When ordered LiTa<sub>0.5</sub>Nb<sub>0.5</sub>O<sub>3</sub> (space group R-3, rhombohedral) is calculated with r2SCAN meta-GGA (remark: doubtful), the hole mass (harmonic mean over directions) is 1.706 m_e. We ran PW91 on AlZnScO<sub>4</sub> (space group R3m, rhombohedral) (-2.4% (0001) biaxial strain) (remark: doubtful) and found that its hole mass (harmonic mean over directions) is 1.931 m_e.